Simulation summary

Calculations on F3H2Li [Pnma] with r²SCAN+rVV10 (remark: without LO-TO splitting) yield a highest zone-center phonon of 2860 cm⁻¹.
With r2SCAN, we obtain for AgAsO6Se [P312] (remark: without LO-TO splitting) a highest zone-center phonon of 722 cm⁻¹.